Computed values

| crystal | symmetry | method | result |
|---|---|---|---|
| Si3AsP2Cl3 | P31m | r2SCAN+rVV10 | cell volume per atom 23.2 Å³ per atom |
| Cu2HgTi | Fm-3m, #225 | r2SCAN | E_form -0.03 eV per atom |
| MgAs2O6 | P-31m | r2SCAN+rVV10 | cell volume per atom 9.9 Å³ per atom |
| Br2Ca3N2Sr | Pm, #6 | HSE06 | theoretical energy band gap 3.31 eV |
| CHAsO | Cmc21 | HSE06 | theoretical energy band gap 3.84 eV |
| LaDyO3 | P3m1 | PET-OMat, quasi-harmonic to first order, on a structure that the potential relaxed and DFT didn't | coefficient of linear thermal expansion parallel to c at 300 K (machine learning force field) 16.9 ppm/K |
| LuOI | Cmcm | r2SCAN+D4 | theoretical energy band gap 3.70 eV |
| BrCl3Nb2O3 | Pna21, #33 | r2SCAN | net magnetic moment μ 0.00 μB/atom |